Simulation summary

CoSi2 (space group Fm-3m), interstitial Re next to a vacancy of Co, in a hole beside the vacant site by r2SCAN + defect scattering theory (remark: not checked against measurements) → residual resistivity increase per at.% of defects, dilute limit 22.6 μΩ cm per at.%